Simulation summary

Task: estimate the r2SCAN result for Mg3ScGaO6 (R3m).
Answer: direction-averaged hole mass mh (harmonic mean) 1.298 m_e

Q: What does PBE+D3(BJ) give for W3VS8 (Imm2, #44) (uniaxial strain ε = +1% along [100])?
A: The distance from tungsten to the furthest atom in its first coordination sphere is 2.411 Å and the strain averaged over the two transverse directions is -0.166 %.